DFT results

According to hybrid DFT (HSE06), MgH2 [Pa-3] has a calculated direct band gap of 4.33 eV. According to r²SCAN+D4, AgI [F-43m] has a crystal density of 5.58 g/cm³ and an E_hull (compound itself excluded from the hull) of 10 meV atom⁻¹. Measurements on it find a density of 5.67 g/cm³ (sphalerite). At the DFT (r2SCAN) level, PbNiF6 [R-3] shows a highest magnetic moment on any atom of 1.70 μB, a saturation magnetic polarisation J_s of 0.00 T and an energy of the lowest non-ferromagnetic order relative to the ferromagnetic state of -5 meV per magnetic atom. At the DFT-PBE level, CeBC3 [Pbam] shows a crystal density of 5.79 g/cm³, an E_hull (compound itself excluded from the hull) of 47 meV atom⁻¹, a cohesive energy E_c of 7.07 eV/atom and a DOS at E_F of 0.86 per eV per atom.